First-principles data

| Compound | Symmetry | Functional | Strain at the best match to sapphire(0001) that keeps its symmetry [%] | Smallest cell that fits sapphire(0001) within 2% [Å²] | Strain at the best simple match to Co(0001) that keeps its symmetry [%] | Strain at the best simple match to sapphire(0001) [%] |
|---|---|---|---|---|---|---|
| NiGeTeO6 | P312 | r2SCAN+U | 0.60 | 21 | 0.6 | 0.60 |